First-principles data

According to DFT-r2SCAN, orthorhombic Sc₂GaSb (Cmcm) (uniaxially strained by -3.6% along [001]) has a mean strain normal to the load axis of 1.024 %. According to DFT-HSE06, Y3ScO6 (R-3) (+4.5% uniaxial strain along [0001]) has a mean strain normal to the load axis of -1.374 %. According to DFT-r2SCAN, tetragonal V₅CoSi₂ (P-4m2) (uniaxially strained by +1.2% along [110]) has a mean strain normal to the load axis of -0.278 %. According to DFT-r2SCAN, tetragonal molybdenum monoboride (I4₁/amd) (uniaxially strained by +1% along [001]) has a mean strain normal to the load axis of -0.241 %. According to DFT-HSE06, trigonal Cd₆S₂SeTe₃ (P3m1) (uniaxially strained by +2% along [0001]) has a mean strain normal to the load axis of -0.582 %. At the DFT-r2SCAN level, hexagonal titanium (P6/mmm) (uniaxially strained by +1% along [0001]) shows a mean strain normal to the load axis of -0.175 %. According to DFT-r2SCAN, MgPb3Sn2Se6 (P3m1) (+2% uniaxial strain along [11-20]) has a mean strain normal to the load axis of -0.619 %. According to DFT-PBEsol, Zr4CrN5 (R-3m) (+2.4% uniaxial strain along [0001]) has a mean strain normal to the load axis of -0.631 %.